[PBE] thallium (space group P63/mmc), at 4.5 GPa: density ρ = 12.31 g/cm^3, volume change = -11.38 % [lab value: Tl (hcp, P63/mmc) at ambient pressure: density 11.85 g/cm³ (298 K)]